DFT (r2SCAN) run on GaAgSr2 in R3m, rhombohedral, lattice parameters set to Sr2CuGa values finished: N(E) within ~0.2 eV of E_F = 0.843 states/eV per atom, Fermi-surface average of v_F = 3.274 10⁵ m/s
AM05 run on BaCaTaNbO6 in F-43m finished: N(E) within ~0.2 eV of E_F = 0.256 states/eV per atom